DFT results

GaFe$_2$Cs$_3$O$_6$ (space group P2$_1$)
functional: r²SCAN
total magnetic moment per atom: 0.00 μB per atom